First-principles data

unsupported (1̄11) nanosheet comprising 5 cationic layers of m-ZrO₂ (P21/c), 1 H₂O adsorbed on each surface per 44 Å² cell; one-shot HSE06 on r2SCAN+rVV10 orbitals and geometries (remark: not checked against measurements; sensitive to the arrangement of H; the k-mesh can miss a band edge); IP (average of both sides): 7.23 eV; mean of the top- and bottom-surface EAs: 1.84 eV; theoretical bandgap energy (counting any surface states): 5.4 eV
a free-standing (100) film of 5 cation layers cut from polar orthorhombic (Pca21) Hf0.5Zr0.5O2, polar axis c, Hf and Zr in alternate planes, bare; r2SCAN+rVV10 (remark: not checked against measurements; the k-mesh can miss a band edge); surface ionization energy at the positive end of the polarization: 7.46 eV; ionization energy of the negative polar surface: 7.59 eV; electron affinity (positive polarization face): 3.49 eV; Eea (negatively polarised face): 3.62 eV; theoretical bandgap energy (counting any surface states): 4.0 eV
slab model of the orthorhombic Pca21 HfO₂ (010) surface (free-standing, 6 cation layers), bare 2×1 slab, polar axis along c; r2SCAN+rVV10 (remark: not checked against measurements; the k-mesh can miss a band edge); higher of the two faces' vacuum levels minus the valence band edge energy: 8.13 eV; lower of the two faces' vacuum levels minus the valence band edge energy: 8.10 eV; electron affinity referenced to the higher of the slab's two vacuum levels: 3.77 eV; depth of the conduction band minimum below the lower of the two surface vacuum levels: 3.74 eV; theoretical bandgap energy (counting any surface states): 4.4 eV